Computed values

| Crystal | Space group | Method | Electron effective mass for density of states calculations [m_0] | CB effective density of states at 300 K [per cm³] | Energy separation to the next conduction band [eV] | Effective mass (holes) [m_0] | Hole density-of-states effective mass [m_0] | Effective density of states in the valence band at 300 K [per cm³] |
|---|---|---|---|---|---|---|---|---|
| tetragonal Ba2BrO3Tl | P4/nmm, #129 | r2SCAN | 0.31 | 4.4e+18 | 0.18 | 0.78 | 2.0 | 7.1e+19 |